Simulation summary

(2×1)-reconstructed Si(100) with each dimer capped by one OH and one H (OH groups all on the same side of the row), reaction Si-H* + MoO2Cl2 → Si-(MoO2Cl2·H)*, 1.18 nm² periodic slab model by r2SCAN+rVV10 -> d_H-Mo (new bond, product state) 1.69 Å, d_O-Si (new bond, product state) 1.67 Å
4H-SiC(0001), with one H on each top Si atom, reaction Si-H* + MoO2Cl2 → Si-(MoO2Cl2·H)*, 0.98 nm² cell by r2SCAN+rVV10 (remark: on the hexagonally stacked one of this polytype's two terraces) -> d_H-Mo (new bond, product state) 1.68 Å, d_O-Si (new bond, product state) 1.66 Å